Calculated properties

a single Mo adatom at an A step (with a square microfacet) of Zr(0001)
functional: transition-state theory on r2SCAN+rVV10 with PBEsol's prefactor
remark: this method missed its lab check on barriers; the slab's magnetism may be an artefact
rate per path of hopping along the step's foot (25 °C): 0.00018 s⁻¹
rate per path of hopping along the step's foot (100 °C): 0.34 s⁻¹
rate per path of hopping along the step's foot (250 °C): 1900 s⁻¹
rate per path of hopping along the step's foot (400 °C): 220000 s⁻¹

reaction Ru(CH2CHCHCH2)(PhEt)(g) + 2 CH3OH(g) → Ru(s) + 6 C2H4(g) + 2 CO(g), PhEt: ethylbenzene
functional: rev-vdW-DF2
remark: this method missed its lab check, putting depositions too far uphill
electronic reaction energy: 4.20 eV
reaction free energy with each gas at 1 bar (200 °C): -0.22 eV
reaction free energy with each gas at 1 bar (300 °C): -1.04 eV
reaction free energy with each gas at 1 bar (400 °C): -1.85 eV

amorphous gallium zinc oxide with an atomic Ga:Zn ratio of 5:1, O atom (bonded to 2 Ga and 1 Zn; to 3 Ga without the defect; 2.73 Å from the defect) at an O vacancy (charge +2; the missing O was bonded to 3 Ga; nearest metals Ga at 2.1 Å, Ga at 2.6 Å, Ga at 2.7 Å, Ga at 2.9 Å and Ga at 3.8 Å)
functional: r2SCAN
remark: not checked against measurements; a learned potential made the glass; includes a lasting rearrangement of the glass; without the cell's charged background, about 0.2 eV higher per unit of positive charge; with the core hole its sign may differ
initial-state O 1s binding-energy shift (relative to its element's mean in the defect-free film): 0.08 eV
initial-state O 1s binding-energy shift (relative to the same atom without the defect): -0.28 eV

a-SiO2 (4.1 OH/nm²), band of the bend of OH bonded to Si (mixed with the twist of CH2 bonded to C and N; the highest in wavenumber of 3 such; one mode per cell) at the reacting site after the step O-H* + SiMe3(NC4H8) → O-SiMe2(NC4H8)* + CH4, in-plane cell area of 1.5 nm²
functional: r2SCAN+rVV10
remark: one small patch, and a learned potential made the glass; the product may have lower forms
share of the named motion in the band: 62 %

gas-phase oxidative addition of CH3OH to RuCl2(CO)2 to form RuH(CH3O)Cl2(CO)2
functional: transition-state theory with Eckart tunneling on PBE0-D3(BJ)//ωB97X-D3(BJ)
remark: the same calculation in ωB97M-V missed its lab check on rates; may be far slower at low pressure; the pair may be trapped as a complex
log10 of the rate constant in cm³ molecule⁻¹ s⁻¹ (100 °C, high-pressure limit): -32.9
log10 of the rate constant in cm³ molecule⁻¹ s⁻¹ (200 °C, high-pressure limit): -29.0
log10 of the rate constant in cm³ molecule⁻¹ s⁻¹ (300 °C, high-pressure limit): -26.4
log10 of the rate constant in cm³ molecule⁻¹ s⁻¹ (400 °C, high-pressure limit): -24.5

SiC (P63mc, #186), cleavage along the (01-12) plane, 4H polytype, a corrugated cut whose sides interlock by 0.10 Å, with C outermost on one side and Si on the other
functional: r2SCAN
remark: not checked against measurements
peak traction (in rigid separation): 70.8 GPa
opening at the peak traction: 0.65 Å

amorphous indium zinc oxide with an atomic In:Zn ratio of 5:1, O atom (neighbours In at 2.05 Å (which has 5 O), In at 2.06 Å (5 O), In at 2.14 Å (5 O)), quenched sample no. 2, free of defects, convolved with a 1 eV broadening function, energies calibrated on the observed peak of ZnO
functional: r2SCAN with half a core hole
remark: not checked against measurements; a learned potential made the glass
peak cross-section of the O K-edge absorption (1st of 5 peaks): 0.93 Mb
peak cross-section of the O K-edge absorption (2nd of 5 peaks): 0.81 Mb
peak cross-section of the O K-edge absorption (3rd of 5 peaks): 0.73 Mb
peak cross-section of the O K-edge absorption (4th of 5 peaks): 0.70 Mb
peak cross-section of the O K-edge absorption (5th of 5 peaks): 0.44 Mb

Pb-doped GaAs (F-43m, 6.25% of Ga sites substituted, 1.4×10²¹ cm⁻³), periodic charge-neutral doping, pristine r2SCAN lattice constants, SOC not included
functional: HSE06 on r2SCAN geometries
remark: not checked against measurements; its carriers are neither clearly free nor bound
shift of the valence band edge on doping (aligned at the host's cores): 0.001 eV
spectral weight kept by the valence band edge: 96 %
share of the valence band edge on Pb: 2.4 %

Sn:HfO2 in the non-polar Pbcn phase, 6.25% Sn on cation sites, +2% biaxial strain relative to the polar phase's (111) plane, lowest-energy orientation for this phase, one Hf30Sn2O64 SQS cell
functional: HSE06 on r2SCAN+rVV10 geometries
remark: not checked against measurements
highest filled level relative to the polar Pca21 film's (aligned at the anions): -0.26 eV
lowest empty level relative to the polar Pca21 film's (aligned at the anions): 0.31 eV

reaction Rh(EtCp)(cod)* → Rh(cod)* + (EtCp)* on Rh(211) precovered with 1.1 (EtCp) per nm², 1.78 nm² cell, cod: 1,5-cyclooctadiene
functional: optB88-vdW//rev-vdW-DF2
remark: the same calculation in rev-vdW-DF2 missed its lab check on clean surfaces' barriers
energy of the transition state relative to the gas-phase reactant: -2.44 eV

interstitial W atom in organosilicate glass (SiCOH) with a single methyl group per Si, charge state +2, EF at midgap, averaged over the lowest-energy site of each cell
functional: DD-PBE0 on r2SCAN geometries
remark: not checked against measurements; the glass is a bond-switching model; this method may prefer other sites
solution energy (against a free W atom): -0.37 eV

Ir-atom interstitial in amorphous SiCN:H film material with hydrogen concentration of 21 at.%, q = +1, mean over supercells
functional: DD-PBE0 on r2SCAN geometries
remark: not checked against measurements; the glass is a bond-switching model; a saddle is unconfirmed; the guest binds to a flaw of the glass in some cells; a lower path may be missing
barrier to migrate 10 Å from its lowest site: 5.97 eV